HfAu<sub>5</sub> [#65] was studied in r2SCAN, where its volume equals 18.1 Å³/atom.

Within SG4, HfTaSi [#69] is found to have a volume of 17.4 Å³/atom.

SrCaAl4Po8 [P422] was studied in r²SCAN+rVV10, where its volume equals 34.8 Å³/atom.

Hg3ZnSeTe3 [Pmm2] was studied in PET-MAD-S 1.6 (machine-learned potential), where its volume equals 32.2 Å³/atom.